DFT results

Crystal & System & Functional & Remark & Result \\
\hline
heavily B-doped diamond (Fd-3m, doping concentration 2.8 × 10²¹ cm⁻³, 1.56% of C lattice sites) & periodic neutral impurities, r2SCAN lattice of the undoped host, spin-orbit coupling neglected & TASK on r²SCAN geometries & the same calculation in HSE06 missed its lab check & computed doping-induced band gap change between the host-like band edges -0.119 eV \\
zinc-blende InAs & vanadium-on-indium substitution & DD-RSH-CAM & - & distance between V and its nearest neighbor As in the 0 charge state 2.51 Å; V dopant offset from the lattice site at q = 0 0.08 Å \\
SiO$_2$ on (001)-oriented Si$_{0.75}$Ge$_{0.25}$ strained to match the silicon lattice & Si atom (bonded to 4 O at 1.59 to 1.61 Å; 6.1 Å into the amorphous SiO2 from the interface) in a stack & PBEsol ΔSCF on HSE06 geometries & atoms' shifts narrowly missed their lab check; one small model of the interface; the alloy is an ordered stand-in; the frozen core made Si's shifts 12% too large in test molecules; includes this model's interface dipole & Si 2p binding energy shift relative to the average inside the Si$_{0.75}$Ge$_{0.25}$ layer 3.79 eV; Si 2p core-level shift in the initial-state approximation, referenced to the mean line inside the Si$_{0.75}$Ge$_{0.25}$ 1.32 eV; final-state part of the Si 2p CLS (vs. Si$_{0.75}$Ge$_{0.25}$ interior mean) 2.47 eV \\
gaseous CH2CHCHCHCCH & 10 Pa in N$_2$ carrier gas at 100 Pa & unimolecular rate theory on ωB97M(2)//PBE0-D3(BJ) & the same calculation in ωB97M-V missed its lab check on main-group rates; faster routes may be missing & log10(k$_{max}$ / s⁻¹) for total one-step unimolecular decomposition at 100 °C, with k$_{max}$ an upper bound -39.6; log10(k$_{max}$ / s⁻¹) for total one-step unimolecular decomposition at 200 °C, with k$_{max}$ an upper bound -27.6; log10(k$_{max}$ / s⁻¹) for total one-step unimolecular decomposition at 300 °C, with k$_{max}$ an upper bound -19.8; log10(k$_{max}$ / s⁻¹) for total one-step unimolecular decomposition at 400 °C, with k$_{max}$ an upper bound -14.3 \\